Task: estimate the r2SCAN result for orthorhombic InAsO<sub>4</sub> (Cmcm, no. 63) (remark: doubtful: two programs disagree under PBEsol).
Answer: mean distance from As to its 4 nearest neighbours 1.700 Å

Task: estimate the TM result for orthorhombic HgMg<sub>3</sub>Se<sub>4</sub> (Amm2, no. 38).
Answer: calculated band gap 1.29 eV

Q: What does Stillinger-Weber (force field) give for CdHg3Te4 (Amm2) (+3.6% shear strain between [001] and [100])?
A: The lowest optical phonon at the zone centre (negative if imaginary) is 39.60 cm⁻¹.

Task: estimate the PBEsol result for cubic SrGa<sub>2</sub>O<sub>4</sub> (Fd-3m, no. 227).
Answer: elastic constant C44 59.64 GPa and Poisson's ratio (Hill average) 0.413

Task: estimate the r2SCAN result for Ti2Ag (I4/mmm).
Answer: phonon-limited resistivity at 300 K 23.0 μΩ cm

Task: estimate the SevenNet-l3i5 (machine-learned potential) result for tetragonal CrMoNi<sub>8</sub> (P4/m, no. 83).
Answer: volume 11.3 Å³ per atom

Q: What does PBEsol give for hexagonal WMoRh<sub>6</sub> (P-6m2, no. 187)?
A: The volume is 13.8 Å³ per atom.

Q: What does HISS give for cubic FeIr<sub>7</sub> (Fm-3m, no. 225) (remark: not the ground state)?
A: The spin polarisation near the Fermi level is 6.05 % and the largest spin moment on one atom is 3.799 μB.